Computed values

Crystal  Symmetry  Theory  Remark  Result
ordered Mg₀.₂₅Cd₀.₇₅S₀.₇₅Se₀.₂₅  Pm, no. 6  DFT (LDA)  -  directional harmonic mean hole mass ⟨1/mh*⟩⁻¹ 0.354 mₑ
Hg₂BeMgTe₄  I4̄2m, no. 121  DFT-PBEsol  -  directional harmonic mean hole mass ⟨1/mh*⟩⁻¹ 0.145 mₑ; Hill-averaged shear modulus GH 17.07 GPa; Young's modulus (Voigt–Reuss–Hill average) 45.35 GPa; c11 61.16 GPa; c12 37.93 GPa
BiAlBa₂O₆  Fm3̄m, no. 225  AK13  doubtful  directional harmonic mean hole mass ⟨1/mh*⟩⁻¹ 1.163 mₑ
AuTlI₂  C2/m, no. 12  WC  -  directional harmonic mean hole mass ⟨1/mh*⟩⁻¹ 0.616 mₑ
LiSeO₃F  C2/m, no. 12  HSE06+D3(BJ)  doubtful  directional harmonic mean hole mass ⟨1/mh*⟩⁻¹ 6.400 mₑ
ordered BaSe₀.₇₅Te₀.₂₅  I4/mmm, no. 139  mBEEF  -  directional harmonic mean hole mass ⟨1/mh*⟩⁻¹ 0.558 mₑ
ordered Hg₀.₅Zn₀.₅S₀.₅Se₀.₅  P6₃mc, no. 186  DFT-PBEsol  doubtful: the gap is so narrow that the bands may be inverted  directional harmonic mean hole mass ⟨1/mh*⟩⁻¹ 0.074 mₑ
InAsSSe₃  P1, no. 1  DFT-r2SCAN  -  directional harmonic mean hole mass ⟨1/mh*⟩⁻¹ 0.818 mₑ
Ga₂Ba₂O₅  Imma, no. 74  DFT-r2SCAN  doubtful  directional harmonic mean hole mass ⟨1/mh*⟩⁻¹ 1.876 mₑ
ordered Mg₀.₅Cd₀.₂₅Hg₀.₂₅S₀.₇₅Se₀.₂₅  Pm, no. 6  DFT-r2SCAN  -  directional harmonic mean hole mass ⟨1/mh*⟩⁻¹ 0.486 mₑ
SrGeSb₂O₈  C2/m, no. 12  AM05  doubtful  directional harmonic mean hole mass ⟨1/mh*⟩⁻¹ 2.261 mₑ
Mg2BrI3  Pm  r2SCAN+rVV10  -  directional harmonic mean hole mass ⟨1/mh*⟩⁻¹ 0.707 mₑ
InGeCrF₆  P3, no. 143  r2SCAN+rVV10  doubtful  directional harmonic mean hole mass ⟨1/mh*⟩⁻¹ 5.418 mₑ; Hill-averaged shear modulus GH 14.12 GPa; Young's modulus (Voigt–Reuss–Hill average) 34.46 GPa; maximum atom-resolved spin moment 2.513 Bohr magnetons; isotropic Poisson ratio (VRH) 0.220
MgGeAsP  I212121  r2SCAN+D3(BJ)  -  directional harmonic mean hole mass ⟨1/mh*⟩⁻¹ 0.262 mₑ; Γ-point frequency of the computational cell's topmost phonon branch 375.0 cm^-1
ordered In₀.₅Ga₀.₂₅Al₀.₂₅Sb₀.₂₅P₀.₇₅  P1, no. 1  PBEsol+D3(BJ)  -  directional harmonic mean hole mass ⟨1/mh*⟩⁻¹ 0.142 mₑ
Pb7Se2Te5  C2/m  DFT-PBEsol  doubtful  directional harmonic mean hole mass ⟨1/mh*⟩⁻¹ 0.114 mₑ